GaAs (001)/Zr5Ge3 interface / r2SCAN with HSE06 band edges (remark: this method failed its lab check) / φBn: 0.65 eV / φBp: 0.58 eV